First-principles data

Ru(cyclo[C(C(CH3)2)CHCHC(CH3)CHCH]) adsorbed on Ru(10-11) was studied in r2SCAN+rVV10//rev-vdW-DF2 (remark: the same calculation in rev-vdW-DF2 missed its lab check), where its formation energy relative to Ru(s), CH4(g) and H2(g) equals 7.50 eV.